compound, case, method, remark, "transition-state energy relative to that on the clean surface, both referenced to the gas phase [eV]"
reaction MoO2(acac)2* + O* → MoO2(acac)* + CH3C(O)2CHC(CH3)O* on Mo(321) precovered with 7.8 O per nm², "1.67 nm² cell, acac: acetylacetonate", RPBE//rev-vdW-DF2, "the clean surface was searched harder than the layer; only an estimate, as no saddle converged; it binds differently on the clean surface; the clean surface's cell may differ in width; the clean surface's value is doubtful", 4.15
"Si2Cl6* ⟶ SiCl2SiCl3* + Cl* on a 5.1 nm⁻² F-precovered, Si-terminated IrSi(011) surface (b < a < c)", slab area 1.57 × 10⁻¹⁴ cm² per cell, optB88-vdW//rev-vdW-DF2, the same calculation in rev-vdW-DF2 missed its lab check on clean surfaces' barriers; the saddle has no imaginary mode on a rigid slab; it binds differently on the clean surface, 0.72